Task: estimate the HSE12s result for rhombohedral W2CSe2 in R-3m.
Answer: density of states within about 0.2 eV of the Fermi energy 0.260 states/eV per atom

Q: What does DFT-r2SCAN give for tetragonal V3ZnCu in I4mm?
A: The basal-plane resistivity due to electron-phonon scattering at 300 K is 41.60 micro-ohm cm, the c-axis electron-phonon resistivity at 300 K is 80.27 micro-ohm cm, the λ_ep is 0.534 and the electronic mean free path at T = 300 K is 2.846 nm.